Computed values

| Formula | Symmetry | Case | Theory | Migration barrier for interstitial H along the easiest path, by a learned potential [eV] |
|---|---|---|---|---|
| ScMg3 | P4/nmm | ion: H, by: interstitial, directions: 1 | a learned potential (on structures that it relaxed and DFT didn't) | 0.59 |
| orthorhombic Al4GaMo | C2221 | ion: H, by: interstitial, directions: 1 | a learned potential (on structures that it relaxed and DFT didn't) | 0.55 |